DFT results

formula; space group; system; theory; result
hexagonal Ge1 Hf1 Pt1; #189; (101̄0) surface, 11.6 Å film; HISS; calculated electronic band gap 0.00 eV
Rh; -; film with its surfaces parallel to the (001) planes, about 9 Å thick, with Ni for the outermost Rh; DFT (PBEsol); "electronic density of states near the Fermi level (within about 0.2 eV) 1.528 states/eV per atom; spin polarization near EF -24.45 %; max. atomic spin moment ms 0.736 μB"
monoclinic C8 Hf3 Nb1 Ta4; #8; O substitutional on C (O_C) (site 2 of 8), 1 in 24; SevenNet-0 (machine-learned potential); substitution energy -3.10 eV
tetragonal Cu1 O1 Rb1; #139; Cd substitutional on Cu (Cd_Cu), 1 in 12; BEEF-vdW; "M_tot per cell 1 μB; max. atomic spin moment ms 0.146 μB"